DFT results

formula; space group; case; method; remark; result
aqueous conversion of [Cu(NH3)(OH)(H2O)3]⁺ (square pyramidal, doublet) to [Cu(NH3)(OH)(H2O)2]⁺ (square planar, doublet); -; water in the balanced reaction taken as liquid; PBE0-D3(BJ)/SMD//B3LYP-D4 with no outer waters; not checked against measurements; standard ΔG at 25 °C -0.1 kJ/mol
amorphous In-Ga-Zn oxide (In:Ga:Zn = 3:1:2); -; H on metal at an O vacancy holding two H (charge 0); HSE06 on r2SCAN geometries; "such values missed their lab check, which had only other elements; a learned potential made the glass; some sites include a lasting rearrangement of the glass"; "²H C_Q magnitude (mean of 10 sites) 0.061 MHz; ²H C_Q magnitude (min. of 10 sites) 0.038 MHz; ²H nuclear quadrupole coupling constant C_Q (absolute value, maximum over 10 sites) 0.091 MHz; standard deviation (1σ) of the magnitude of the ²H quadrupolar coupling constant C_Q over 10 sites 0.015 MHz"
amorphous mixed oxide of indium, gallium and zinc in the atomic proportions 2:1:3; -; In atom (bonded to 7 O at 2.12 to 2.52 Å), undefected host, quenched structure no. 1; HSE06 on r2SCAN geometries; "such values missed their lab check, which had only other elements; a learned potential made the glass"; ¹¹⁵In NQCC (C_Q) 192 MHz
InGaZnO4 (amorphous, quench rate = 270 K/ps); -; "In atom (with a share of the trapped electrons; neighbours O at 2.09, 2.16, 2.18 and 2.19 Å; nearest metal Ga at 2.88 Å; 1.9 Å from the defect) at an O vacancy (charge 0; the missing O was bonded to 2 In, 1 Ga and 1 Zn; nearest metals Ga at 1.6 Å, In at 1.9 Å, Zn at 2.0 Å, In at 2.3 Å and In at 3.6 Å)"; DFT-r2SCAN; a learned potential made the glass; increase in s-electron count within the atomic sphere relative to the same atom without the defect 0.07
iridium; Fm-3m; free-standing 1.16 nm thick (100) film, 6 layers of atoms, upper face decorated with ordered fluorine adatoms (6.7 nm⁻²), J ∥ [011], T = 300 K, decomposed by projected weight in spheres around the atoms; DFT-r2SCAN; -; "ballistic conductance fraction on the F adatoms 0.9 %; relative contribution of atomic layer 1 from the top to the ballistic conductance 18.1 %; relative contribution of atomic layer 2 from the top to the ballistic conductance 14.7 %; relative contribution of atomic layer 3 from the top to the ballistic conductance 15.5 %; relative contribution of atomic layer 4 from the top to the ballistic conductance 15.1 %; relative contribution of atomic layer 5 from the top to the ballistic conductance 16.2 %"
Rh thermal ALD on Rh(111) with RhH(PF3)4 as the precursor and N2O as the co-reactant; -; doses: 10 Pa for 2 s then 100 Pa for 10 s, with 5 s purges; a mean-field microkinetic model on optB88-vdW//rev-vdW-DF2 (worse than guessing on published processes); "this model missed its lab check; unlimited, CVD-like growth from an endless supply of gas"; net growth per cycle (GPC) of Rh at 100 °C 4.3 atoms/nm²
product complex for the gas-phase ligand-exchange reaction RhCl3 + AlI3 → RhCl2I + AlClI2; -; multiplicity: singlet; ωB97X-D3(BJ); a ground state's spin is unsure; S − ΣS(free reactants) at 298 K, 1 bar -186.6 J/(mol K)
a single W adatom on W(110) with Mn in a quarter of its top layer; -; -; RPBE; "the same calculation in r2SCAN+rVV10 missed its lab check on metal adatoms; the added element's arrangement is assumed"; energy change on adsorbing an isolated atom on the surface (negative if bound) -6.573 eV
bare ruthenium(0001); -; "reaction MoO2Cl2 → MoO2Cl* + Cl* at a full inhibitor layer of butanal (bound by butanal → C4H7O* + ½ H2; 3.8 per nm²), A = 1.57 nm², P = 10 Pa"; transition-state theory on optB88-vdW//r2SCAN+rVV10; "not checked against measurements; from a constrained structure, not a true saddle; the product can fall back, so it assumes a further step that takes 1 s; the top lies beyond the product, and no barrier on the way was located; with estimated vibrations"; log₁₀ of the net reaction rate per surface site (s⁻¹) at 250 °C, side reactions ignored -0.6
copper interstitial in amorphous CaMgSi2O6; -; 0 charge state, average over supercells; DFT-r2SCAN; "not checked against measurements; a learned potential made the glass"; migration barrier over 10 Å from the lowest-energy site 1.30 eV
dissociation of adsorbed SiClOC(CH3)(CHC(CH3)(O)) into adsorbed acetylacetonate (acac) and adsorbed SiCl on the Co/Si-terminated (100) surface of CoSi; -; acac: acetylacetonate; optB88-vdW//rev-vdW-DF2; not checked against measurements; reaction energy for separately adsorbed reactants and products 0.36 eV
a Si dangling bond (backed by two Si and one O) near the interface of HfO2/SiO2 on Si(001); -; 0.5 Å into the Si from interface 4, the lower (001) face of Si against SiO2, total charge +1, reaction: Si-H + H on an anion → bare Si + H2; DFT-r2SCAN; "one path at one site in one model; the reactants have a lower arrangement; the same calculation in HSE06 missed its lab check"; initial-state energy E_IS referenced to an isolated neutral DB, H2(g) and a hole at the silicon valence band edge -0.32 eV
free-standing (101) slab of tetragonal (P42/nmc) ZrO2 with 5 cation layers; -; 1 adsorbed NH3 per face per 45 Å² surface unit cell, indices based on a 3.6 × 3.6 × 5.2 Å unit cell; r2SCAN+rVV10; not checked against measurements; "mean NH3–cation bond distance for surface NH3 with 1 cation neighbour 2.35 Å; mean Bader charge q_B of surface NH3 ligands bound to 1 metal centre 0.07 e; mean cation–O bond length for 2-coordinate O at the surface 2.08 Å; ⟨q_Bader⟩ of surface O_2c -1.32 e; mean cation–O bond length for 3-coordinate O at the surface 2.19 Å; ⟨q_Bader⟩ of surface O_3c -1.34 e"
rs-AlN doped with 18.8 cat.% Zn and compensated by V_N on 6.25% of the N sites; -; 0 GPa, Al39Zn9N45 quasirandom supercell, single configuration; r2SCAN+rVV10; this method missed its lab check; energy referenced to the wurtzite polymorph 293.3 meV per formula unit
amorphous mixed oxide of indium, gallium and zinc in the atomic proportions 1:1:2; -; O atom (bonded to 1 In, 1 Ga and 1 Zn at 1.81 to 2.13 Å), undefected host, quenched structure no. 2; DFT-r2SCAN; "such values missed their lab check; a learned potential made the glass"; "¹⁷O quadrupole coupling C_Q (eQV_zz/h) 4.06 MHz; EFG asymmetry parameter η 0.65"
gas-phase dissociation CuCp(PMe3) → CuCp + PMe3; -; -; PBE0-D3(BJ)//ωB97X-D3(BJ); not checked against measurements; 0 K bond dissociation energy 2.31 eV
(Ta, N) co-substituted perovskite SrTiO3 (1 Ta on Ti sites and 1 N on O sites per 8 formula units); -; most stable configuration found, fully relaxed, P1 symmetry, pseudocubic a ≤ b ≤ c; DFT-PBEsol; "the same calculation in r2SCAN+rVV10 missed its lab check; the cell is polar, so this may be a frozen ferroelectric's response; omits the quantum motion that keeps real SrTiO3 non-polar"; "polar soft-mode frequency ω_SM along a 40 cm-1; polar soft-mode frequency ω_SM along b 40 cm-1; c-axis soft-mode frequency 119 cm-1; relative contribution of the soft mode to the lattice dielectric constant along a 0.13; fraction of the b-axis ionic permittivity due to the soft mode 0.20; soft-mode fraction of the ionic dielectric constant along c 0.19"
gallium(III) arsenide; -; Cl_{i}, most stable configuration on the diffusion path; DFT-HSE06; "a rival form or path lies close; the same calculation in r2SCAN missed its lab check"; "relaxation volume for q = +1, E_F at the VBM 26.6 Å3; relaxation volume in charge state +1 with the Fermi level at the conduction band minimum 45.4 Å3"
gas-phase reaction GeMe3I → GeMe2I + Me; -; -; PBE0-D3(BJ); -; "bond strength as the dissociation enthalpy at T = 298 K 318.5 kJ/mol; reaction entropy change at 298 K, 1 bar 172 J/(mol K)"
BPSG oxide with atomic ratios B/Si = 3/14 and P/Si = 2/14 (simulation cell Si28B6P4O75); -; reaction P-O + H2O → P-OH + H-O of one molecule with one P-O bond, averaged over 3 representative bonds; rev-vdW-DF2 on r2SCAN+rVV10 geometries; "the same calculation in r2SCAN+rVV10 missed its lab check on reaction energies; the glass is a bond-switching model"; energy of the product minus that of the free molecule plus the empty glass -0.34 eV
gas-phase dissociative ionization e⁻ + GaHMe2 → GaMe2⁺ + H + 2 e⁻; -; -; r2SCAN-D4//ωB97X-D3(BJ); not checked against measurements; thermochemical threshold at 0 K 9.32 eV
inward diffusion of Cl at the Si-terminated tetragonal MoSi2(112) surface; -; 1.2 Cl atoms/nm², from its most stable site on the surface to that up to 2.15 Å deep; rev-vdW-DF2; "not checked against measurements; a lower route may have been missed; rough, as the saddle is mainly a motion of other atoms; the saddle leads to a state with a displaced host atom"; preexponential factor A at 300 °C 5.1e+11 s⁻¹
wurtzite AlN with Ga on 50% of the cation sites; -; stress-free, one quasi-random Al24Ga24N48 cell; DFT-PBEsol; -; "a-axis lattice constant 3.146 Å; lattice constant c 5.094 Å"
antipolar Pbca ZrO2 co-doped with 6.25% La and 6.25% Ga on the cation sublattice and charge-compensated by 3.12% vacancies on the O sublattice; -; 0 GPa, Zr28La2Ga2O62 quasirandom supercell, single configuration; r2SCAN+rVV10; -; "mean q_B(La) 2.15 e; mean q_B(Zr) 2.68 e; mean q_B(Ga) 2.01 e; mean q_B(O) -1.34 e"
CH4 on α-quartz SiO2(0001) with 9.7 geminal silanols per nm²; -; not dissociated, surface concentration 0.70E14 cm-2; HSE06-D3//r2SCAN+rVV10; the same calculation in r2SCAN+rVV10 missed its lab check; adsorption energy (negative if bound) -0.13 eV
amorphous Al2O3 with 7.2 OH groups/nm²; -; Ga atom (bonded to 3 Cl, and to O of the surface) of intact adsorbed GaCl3, adsorption density 0.90 nm⁻²; r2SCAN on r2SCAN+rVV10 geometries; "one small patch, and a learned potential made the glass; the surface is metastable, as it has a lower form; a bond of the surface opens"; "Bader charge on Ga in the ground state 1.68 e; QTAIM charge of Ga in the presence of the core hole, including the hole's charge 2.00 e; screening electrons gained by the adsorbate with the core hole (Bader count, which overstates charge transfer) 0.16"
substitutional F on the O site in amorphous In-Ga-O (In:Ga = 1:2); -; O site with Ga–O = 1.78 Å and In–O = 2.05, 2.12 Å before defect formation, E_F = E_CBM, chemical potentials from ½F2 and ½O2; HSE06 (relaxed in HSE06); "a learned potential made the glass; not checked against measurements; one site in one model; includes a lasting rearrangement of the glass"; E_f (q = -1) -0.03 eV
hydrogenated amorphous silicon, with 10% H (modelled as H12Si108); -; reaction Si-Si + H2 → Si-H + H-Si of one molecule with one Si-Si bond, at one 2.44 Å bond picked as typical, with the attacked Si bonded to 4 Si, and the leaving Si to 4 Si at angles of 99°, 107° and 132° to the bond; transition-state theory on r2SCAN+rVV10; "not checked against measurements; a learned potential made the glass; other bonds change too; may be several orders of magnitude too high; the highest of 4 saddles; rough, as the saddle's unstable mode wasn't resolved; no tunnelling or back reaction"; log10 rate coefficient (s⁻¹, molecule already at the bond, 25 °C) -22.5
non-crystalline Ga2O3; -; "O atom (bonded to 3 Ga; 3.80 Å from the defect) at interstitial H (charge -1; as a hydroxyl; nearest metals Ga at 2.4 Å, Ga at 2.4 Å, Ga at 2.5 Å, Ga at 2.8 Å and Ga at 3.2 Å)"; LAK on r2SCAN geometries; "such values missed their lab check; a learned potential made the glass; metals trap two of the electrons, and in HSE06 such forms are almost never as stable as charge +1; includes a lasting rearrangement of the glass"; ¹⁷O quadrupole coupling C_Q (eQV_zz/h) 5.05 MHz
beta-silicon nitride; -; vanadium dopant on a Si site; DFT-HSE06; "less sure for a partly filled d or f shell; the host's gap may be too narrow; this method missed its lab check"; "E(+/0) - E_VBM 1.14 eV; E_CBM - E(+/0) 4.63 eV; E(0/-) - E_VBM 2.70 eV; E_CBM - E(0/-) 3.07 eV; E(-/2-) - E_VBM 5.09 eV; E_CBM - E(-/2-) 0.68 eV"
polar orthorhombic (Pca21) ZrO2 with Al on 3.12% of the cation sites and F on 1.56% of the anion sites; -; stress-free, one quasi-random Zr31AlO63F cell; DFT-HSE06; not checked against measurements; calculated band gap (counting any defect levels) 5.60 eV
amorphous mixed oxide of indium, gallium and zinc in the atomic proportions 3:1:1; -; "interstitial H (charge 0; as H on metal; nearest metals Zn at 1.7 Å, In at 1.9 Å, In at 3.4 Å, In at 3.5 Å and Zn at 3.6 Å)"; HSE06 on r2SCAN geometries; "not checked against measurements; a learned potential made the glass; the structure isn't a minimum in HSE06; this form is never the stable one in HSE06"; "rms width of the whole ESR spectrum from In, Ga and H hyperfine coupling 19.5 mT; standard deviation σ of the entire In, Ga and H hyperfine pattern in ESR after removing the nucleus with the largest contribution 14.4 mT; PR_spin (fraction of cell, ≈170 atoms) 0.042"